1. PtPbAsO6 [P312]: MS0 density of states within about 0.4 eV of the Fermi energy 0.328 states/eV per atom
2. Al3PtFeMn [I4/mmm, no. 139]: BEEF-vdW density of states within about 0.4 eV of the Fermi energy 0.689 states/eV per atom, spin polarization near EF -56.75 %, largest local spin magnetic moment μ_spin 1.531 μB
3. Ag2TeSe4 [Pbam], P substituting for Se (2-fold site), 1 in 16: LDA (remark: doubtful: the cells may differ in a second way, such as a distortion that only some of them made, so their differences needn't come from the stated change) density of states within about 0.4 eV of the Fermi energy 0.401 states/eV per atom
4. W3VS4Te4 [P3m1]: LDA (remark: doubtful) density of states within about 0.4 eV of the Fermi energy 0.273 states/eV per atom
5. Zn2Pd9V [P4/mmm, no. 123]: r²SCAN density of states within about 0.4 eV of the Fermi energy 0.835 states/eV per atom
6. fcc Pd, Ge at a substitutional site, 1 out of 27: r²SCAN density of states within about 0.4 eV of the Fermi energy 1.463 states/eV per atom
7. Ti2W3C2N3 [P3m1]: HSE06 density of states within about 0.4 eV of the Fermi energy 0.169 states/eV per atom, spin polarization near EF -19.42 %, largest local spin magnetic moment μ_spin 0.628 μB
8. η2-CuAl, Ga incorporated on the Cu sublattice (site 2 of 3), Ga doping level: 6.67%: PBEsol density of states within about 0.4 eV of the Fermi energy 0.229 states/eV per atom
9. Ru7Rh2Pt5 [P3m1]: LDA+SOC density of states within about 0.4 eV of the Fermi energy 1.197 states/eV per atom
10. SrCuSi2 [P21/m]: PBEsol density of states within about 0.4 eV of the Fermi energy 0.351 states/eV per atom
11. SnTe [Pnma], Ge substituting for Sn, 1 in 16: rVV10 density of states within about 0.4 eV of the Fermi energy 0.082 states/eV per atom
12. Ti3Nb2Al2C3 [R3m], Zr substituting for Nb (site 2 of 2), 25% Zr: LDA density of states within about 0.4 eV of the Fermi energy 0.373 states/eV per atom
13. Pb4Si4Ge3C5 [Imm2, no. 44]: r²SCAN density of states within about 0.4 eV of the Fermi energy 0.220 states/eV per atom
14. Zn8Ru3Y3 [C2/m, no. 12]: PBEsol density of states within about 0.4 eV of the Fermi energy 0.604 states/eV per atom
15. Al3Cr2 [P4_132, no. 213]: r²SCAN density of states within about 0.4 eV of the Fermi energy 0.716 states/eV per atom
16. Ga4Mg6Ba [P-6m2, no. 187]: HSE06 density of states within about 0.4 eV of the Fermi energy 0.271 states/eV per atom
17. PtRuHfSi2 [I-4m2, no. 119], neutral Hf-on-Ru antisite defect, 45-site supercell: PBEsol density of states within about 0.4 eV of the Fermi energy 0.381 states/eV per atom
18. La2AsSe [I4_1/amd, no. 141]: HISS density of states within about 0.4 eV of the Fermi energy 0.316 states/eV per atom
19. Bi2Cu2LaS2O4 [C2/m, no. 12], I incorporated on the S sublattice, 1 out of 8: r²SCAN+D3(BJ) density of states within about 0.4 eV of the Fermi energy 0.273 states/eV per atom
20. TiAl2 [Cmmm], Ru substituting for Al (site 1 of 3), 4.17% Ru: v2-sregTM density of states within about 0.4 eV of the Fermi energy 0.545 states/eV per atom
21. Ni2Co3Ru2 [Cm, no. 8], neutral Ni monovacancy (next to 6 Co, 2 Ni and 4 Ru), 28-site supercell: PBEsol density of states within about 0.4 eV of the Fermi energy 1.482 states/eV per atom, spin polarization near EF -14.62 %, net spin magnetization integrated over the cell 14.92 μB, largest local spin magnetic moment μ_spin 1.376 μB
22. Ta3WS7Se [Cm]: SOGGA density of states within about 0.4 eV of the Fermi energy 0.501 states/eV per atom
23. WV3 [P4/mmm, no. 123]: r²SCAN density of states within about 0.4 eV of the Fermi energy 1.302 states/eV per atom
24. Cu7Cr [Fm-3m, no. 225], neutral Cr-on-Cu antisite defect (next to 12 Cu), 32-site supercell: optPBE-vdW density of states within about 0.4 eV of the Fermi energy 0.433 states/eV per atom, spin polarization near EF -1.92 %, net spin magnetization integrated over the cell 20.55 μB, largest local spin magnetic moment μ_spin 3.401 μB